Calculated properties

PtAu4 [No. 87] / r2SCAN / density ρ: 19.18 g/cm3 / E_hull (compound itself excluded from the hull): 27 meV atom⁻¹ / cohesive energy Ec: 3.82 eV per atom / DOS at EF: 0.30 per eV per atom
Sc2CS [No. 166] / r2SCAN / density ρ: 3.65 g/cm3 / E_hull (compound itself excluded from the hull): -62 meV atom⁻¹ / cohesive energy Ec: 6.21 eV per atom
Cs2AuOH [No. 11] / r2SCAN+rVV10 / density ρ: 5.56 g/cm3 / E_hull (compound itself excluded from the hull): 38 meV atom⁻¹ / cohesive energy Ec: 3.08 eV per atom
ScRhPd2H2 [No. 119] / r2SCAN / density ρ: 9.03 g/cm3 / cohesive energy Ec: 4.28 eV per atom / DOS at EF: 0.189 per eV per atom
HfP2 [P4/nmm] / PBEsol / density ρ: 8.36 g/cm3 / DOS at EF: 0.36 per eV per atom; vs measured: HfP2 (Pnma): density = 8.165 g/cm³ (X-ray)
ceria (CeO2) [No. 225] / r2SCAN+rVV10 / density ρ: 7.17 g/cm3 / cohesive energy Ec: 7.12 eV per atom; vs measured: density = 7.215 g/cm³
K2S2O7 [C2/m] / r2SCAN / density ρ: 2.30 g/cm3 / E_hull (compound itself excluded from the hull): 80 meV atom⁻¹ / cohesive energy Ec: 4.23 eV per atom; vs measured: K2S2O7 (monoclinic, C2/c): density = 2.512 g/cm³
RbIn4Br5 [No. 166] / r2SCAN+rVV10 / density ρ: 4.33 g/cm3 / E_hull (compound itself excluded from the hull): 73 meV atom⁻¹ / cohesive energy Ec: 2.81 eV per atom
LiSr2AgH6 [No. 123] / r2SCAN / density ρ: 4.14 g/cm3 / E_hull (compound itself excluded from the hull): 67 meV atom⁻¹ / cohesive energy Ec: 2.64 eV per atom
Y2HfN3 [No. 71] / r2SCAN / density ρ: 8.22 g/cm3 / E_hull (compound itself excluded from the hull): 22 meV atom⁻¹ / cohesive energy Ec: 6.79 eV per atom / DOS at EF: 0.18 per eV per atom
CaMgNiAl2Si [Cmcm] / r2SCAN / density ρ: 3.19 g/cm3 / cohesive energy Ec: 3.76 eV per atom / DOS at EF: 0.435 per eV per atom
Pt2H [No. 115] / r2SCAN+rVV10 / density ρ: 18.97 g/cm3 / E_hull (compound itself excluded from the hull): 107 meV atom⁻¹ / cohesive energy Ec: 4.75 eV per atom / DOS at EF: 0.52 per eV per atom